Relaxed structures from a DFT study of the gas-phase ligand exchange TaH3Cp2 + Al(CH3)3 → TaH3(CH3)Cp + Al(CH3)2Cp

They can include metastable forms and fragments. Learned potentials proposed many of the starting structures.

A free molecule (6 C, 11 H and 1 Ta atoms, singlet), relaxed in ωB97X-D3(BJ):
18
pbc="F F F"
Ta -0.225 -0.078 0.918
C 1.878 0.213 1.17
H 2.181 -0.666 1.774
H 1.928 1.086 1.853
H 2.587 0.353 0.344
C -1.778 -0.211 -0.89
H -2.824 -0.372 -0.627
C -0.817 -1.228 -1.143
H -1.003 -2.3 -1.138
C 0.421 -0.592 -1.394
H 1.369 -1.091 -1.589
C 0.22 0.814 -1.325
H 0.99 1.574 -1.459
C -1.142 1.054 -1.032
H -1.619 2.026 -0.926
H -0.716 -1.729 1.307
H -0.294 -0.176 2.699
H -1.155 1.324 1.457

The reactants' complex (1 Al, 13 C, 22 H and 1 Ta atoms, singlet), relaxed in ωB97X-D3(BJ):
37
pbc="F F F"
Ta -0.501 0.586 -1.02
C -1.941 2.482 -0.774
H -2.05 3.229 -1.557
C -2.728 1.313 -0.617
H -3.543 1.001 -1.267
C -2.29 0.637 0.563
H -2.695 -0.291 0.965
C -1.238 1.391 1.13
H -0.694 1.152 2.04
C -0.993 2.515 0.291
H -0.238 3.28 0.456
C 0.349 -1.638 -1.391
H 1.014 -2.116 -0.676
C 0.758 -0.815 -2.479
H 1.785 -0.565 -2.736
C -0.411 -0.416 -3.191
H -0.434 0.178 -4.102
C -1.535 -0.95 -2.51
H -2.576 -0.827 -2.805
C -1.062 -1.706 -1.394
H -1.673 -2.246 -0.673
H 0.978 1.526 -1.213
H 0.801 0.294 0.154
H -0.364 1.735 -2.31
Al 1.43 -0.571 1.586
C 1.791 0.985 2.758
H 2.011 1.899 2.178
H 0.984 1.233 3.47
H 2.689 0.781 3.368
C 3.043 -1.386 0.775
H 3.847 -1.433 1.532
H 3.438 -0.78 -0.06
H 2.912 -2.417 0.4
C -0.005 -1.811 2.164
H 0.351 -2.361 3.056
H -0.941 -1.312 2.469
H -0.267 -2.581 1.418
